Task: estimate the HSE result for oxygen vacancy near the a-HfO2/a-In3GaZn2O8 interface (0.5 angstroms inside the In3GaZn2O8 (amorphous) from interface 2) (remark: one site in one model; one charge is only metastable; the glass itself may hold the carrier; this method missed its lab check).
Answer: E(+1/0) − EV, with EV of amorphous In3GaZn2O8 2.34 eV

Q: What does HSE give for oxygen vacancy near the a-Al2O3/a-In3GaZn2O8 interface (layer: amorphous In3GaZn2O8, distance from interface 2: 5.2 Å, bonded atoms: 2 In + 2 Zn) (remark: one site in one model; a metastable level; the glass itself may hold the carrier; this method missed its lab check)?
A: The E(+1/0) − EV, with EV of amorphous In3GaZn2O8 is 1.83 eV, the thermodynamic transition level (+1/0), energy below the conduction band minimum of amorphous In3GaZn2O8 is 0.44 eV, the E(+1/0) − EV, with EV of amorphous Al2O3 is 2.30 eV and the thermodynamic transition level (+1/0), energy below the conduction band minimum of amorphous Al2O3 is 3.14 eV.